{"compound": "C17H11AuClN5Pt", "space_group": "Cmc21", "method": "r²SCAN+rVV10", "average Bader volume of Pt [Å3]": 19.3, "average Bader volume of Au [Å3]": 26.3, "average Bader volume of C [Å3]": 11.3, "average Bader volume of N [Å3]": 13.8, "average Bader volume of H [Å3]": 6.3, "average Bader volume of Cl [Å3]": 32.7}
{"compound": "MgMn₃F₈", "space_group": "Pm3̄m", "method": "r²SCAN+U", "theoretical density [g/cm3]": 4.23}
{"compound": "RhPd2Ag", "space_group": "R-3m", "method": "DFT (r2SCAN)", "free-carrier plasma frequency [eV]": 6.24, "root mean square (RMS) electron velocity on the Fermi surface [×10⁵ m/s]": 4.87, "ρ·λ [×10⁻¹⁶ Ω m²]": 7.62, "minimum unscreened plasma frequency [eV]": 5.45, "Drude plasma energy (maximum over directions) [eV]": 6.60, "resistivity–mean free path product along the best axis [×10⁻¹⁶ Ω m²]": 6.57}
{"compound": "ScZr2Ge2", "space_group": "P4/mbm", "method": "DFT (r2SCAN)", "scandium electric field gradient (Vzz) [×10²¹ V/m²]": 0.58, "scandium electric field gradient (EFG) asymmetry parameter": 0.00, "magnitude of the Sc quadrupole coupling constant [MHz]": 3.11, "highest Sc NQR frequency [MHz]": 0.666, "zirconium electric field gradient (Vzz) [×10²¹ V/m²]": 3.52, "zirconium electric field gradient (EFG) asymmetry parameter": 0.19}